First-principles data

formula  symmetry  theory  remark  heat of formation [eV/atom]
Sr2YScNi4Zn2  C222, no. 21  AM05  -  -0.14
Ga5N2As3  R3m, no. 160  r2SCAN  -  -0.17
Y2SSe2  Immm, no. 71  MS2  doubtful: it includes the strain energy of another functional's geometry  -2.12
pyrite-type cobalt phosphosulphide  -  r2SCAN  -  -0.62
In3NSb2  P3m1  HSE06  -  0.25
Mg4ZnCdO6  C2/m  PBEsol  -  -2.21
NaAlSeS  C2, no. 5  MS2  doubtful: it includes the strain energy of another functional's geometry  -1.22
Sc3Ru2Cd  P4/mmm, no. 123  r2SCAN  -  -0.58
Cs2AuI  R3m, no. 160  PBEsol  -  -0.89
Hf4SnPbAs6  I-42m  HSE06  -  -0.62
HfTiSe4  P2_1, no. 4  SCAN  doubtful: it includes the strain energy of another functional's geometry  -1.18
La2Ga2O2Se3S  Pmc2_1, no. 26  optB88-vdW  doubtful: it includes the strain energy of another functional's geometry  -1.97
Rb2Li2HfSe4  C222  PBEsol  -  -1.28
Rb2KCl3  P-3m1  PET-MAD-S 1.6 (machine-learned potential)  -  -2.25
In3N2P  I-4m2  HSE06  -  0.08
IrAgCuAl  F-43m, no. 216  PBEsol  -  -0.21
Na3GaP2O8  C2/m, no. 12  RPA@r2SCAN  -  -2.41
Li2AlBSe4  I-4, no. 82  HSE06  -  -0.92
RbCdSbBr2Cl4  C2, no. 5  optB88-vdW  doubtful: it includes the strain energy of another functional's geometry  -1.35
Cu2HgSiSTeSe2  Cm, no. 8  PBEsol  -  -0.26
ZrSnS3Te  P3m1  rVV10  -  -0.93
Sc3SnO  Pm-3m, no. 221  SCAN  -  -1.66
Hf3Te2SH3Br3  Cm, no. 8  MACE-MPA-0+D3(BJ) (machine-learned potential)  -  -1.17
AlB2N2P  P3m1, no. 156  r2SCAN+D3(BJ)  -  -0.58